triclinic NaSeO$_4$ (P$\bar{1}$, No. 2) by HSE06 => calculated smallest direct gap 5.502 eV, median of the optical transition energies 11.83 eV
BeZnHg3Te5 (Pm), -2% biaxial strain in the (001) plane by HSE06 => calculated smallest direct gap 0.760 eV, E$_{strained}$ − E$_{unstrained}$ 6.193 meV atom⁻¹, mean in-plane stress σ$_∥$ (positive = tensile) -1.710 GPa
hexagonal Gd$_5$Pb$_3$C (P$\bar{6}$c2, No. 188) by PBE+U => ΔH$_f$ -0.51 eV per atom
cubic trichromium silicide (Pm$\bar{3}$n, No. 223), biaxially strained by +3% in the (001) plane by GGA-PBEsol => density of states within about 0.2 eV of the Fermi energy 0.729 states/eV per atom, E$_{strained}$ − E$_{unstrained}$ 31.97 meV atom⁻¹, mean in-plane stress σ$_∥$ (positive = tensile) 15.09 GPa
tetragonal tungsten triselenide (P4/mbm, No. 127) by optB88-vdW (remark: doubtful: it includes the strain energy of another functional's geometry) => ΔH$_f$ 0.02 eV per atom
rhombohedral CaZnAsI (R$\bar{3}$m, No. 166) by r²SCAN+D3(BJ) => effective mass of electrons 0.15 m₀
tetragonal MgIr$_2$Ga$_2$ (P4/mbm, No. 127) by GGA-PBEsol => mean atomic volume 15.1 Å3/atom
B2 nickel monoaluminide (Pm$\bar{3}$m, No. 221) by LDA => calculated E$_{gap}$ 0.00 eV; vs measured: band gap 0 eV (CsCl structure, metallic, no gap)